Computed values

K3Nb2S11 (C2/c) / r²SCAN+rVV10 / formation energy -0.99 eV/atom
Sc5Bi3 (Pnma) / r²SCAN / formation energy -0.71 eV/atom
YScAl3Si2 (Cm) / r²SCAN / formation energy -0.54 eV/atom
LiMo3O4(PO4)3 (P-1) / r²SCAN+U / formation energy -2.24 eV/atom
Na4CaP2 (R-3m) / r²SCAN / formation energy -0.63 eV/atom
ZrCoCuIn (F-43m) / r²SCAN / formation energy -0.26 eV/atom
CaPt5B2 (Immm) / r²SCAN / formation energy -0.56 eV/atom
Cs2AgVBr6 (Fm-3m) / r²SCAN+U+rVV10 / formation energy -1.38 eV/atom
Co4Ni3 (Immm) / r²SCAN / formation energy 0.00 eV/atom
Rb2WCl6 (C2/m) / r²SCAN+U+rVV10 / formation energy -1.69 eV/atom [experiment: Rb2WCl6 (Fm-3m): formation enthalpy = -1429 kJ/mol (single crystal, 298 K)]
Nb5Ge3 (I4/mcm) / r²SCAN / formation energy -0.56 eV/atom
Ba5Ga2 (Ibam) / r²SCAN / formation energy -0.26 eV/atom
Rb2GeCl6 (Fm-3m) / r²SCAN+rVV10 / formation energy -1.71 eV/atom
LiGdHgPb (F-43m) / r²SCAN / formation energy -0.51 eV/atom
C6H7Br2NO (P21/c) / r²SCAN+rVV10 / formation energy -0.06 eV/atom
LiSr2Pb2 (C2/m) / r²SCAN / formation energy -0.64 eV/atom
Ba2ZnPN (P21/m) / r²SCAN+rVV10 / formation energy -0.94 eV/atom
Ra2La2MgTi3O12 (R-3m) / r²SCAN / formation energy -3.40 eV/atom
NiCu5 (Amm2) / r²SCAN / formation energy 0.03 eV/atom
Cs2SbHCl6 (Cm) / r²SCAN+rVV10 / formation energy -1.56 eV/atom
HoRu3B2 (P6/mmm) / r²SCAN / formation energy -0.53 eV/atom
Na3Np2VN6 (C2/m) / r²SCAN / formation energy -0.98 eV/atom
Mg3Pt2Zn (Pnma) / r²SCAN / formation energy -0.69 eV/atom
Ba5Ag2N (Fmmm) / r²SCAN+rVV10 / formation energy -0.31 eV/atom